Calculated properties

crystal & space group & method & result \\
\hline
Nb$_{3}$S$_{2}$ & Pnma, No. 62 & r2SCAN+rVV10 & spin polarisation of the current, negative for the minority spin 0.00 %; root-mean-square Fermi velocity 2.97 10⁵ m/s; lowest plasma frequency of any direction 1.39 eV; resistivity times mean free path 26.9 10⁻¹⁶ Ω m²; resistivity times mean free path, along the best axis 13.3 10⁻¹⁶ Ω m²; resistivity times mean free path, along the worst axis 74.8 10⁻¹⁶ Ω m² \\
Ba$_{3}$OTe$_{2}$ & Pnma, No. 62 & r²SCAN & volume 37.2 Å³ per atom \\
Y$_{10}$Ga$_{3}$Te$_{3}$ & P$\bar{6}$2m, No. 189 & r2SCAN+rVV10 & formation energy -0.91 eV per atom \\
orthorhombic chromium orthovanadate & Cmcm, No. 63 & a learned potential, quasi-harmonic to first order, on a structure that the potential relaxed and DFT didn't & thermal expansion along c at 300 K by a learned potential 5.8 10⁻⁶/K \\
MgCoNi & Amm2, No. 38 & r²SCAN & magnetic moment 0.67 μB per atom \\
Zn$_{5}$TeSe$_{4}$ & I$\bar{4}$, No. 82 & r2SCANh & calculated least direct gap 2.38 eV; calculated band gap with spin-orbit coupling 2.21 eV; density 5.37 g/cm³; energy above competing phases 12 meV/atom \\
(001) Zr$_{5}$N$_{2}$ surface & C2/c, No. 15 & r²SCAN & work function 2.83 eV \\
MoSi & P2$_{1}$3, No. 198 & r²SCAN & phonon-limited resistivity at 300 K 85.9 μΩ cm \\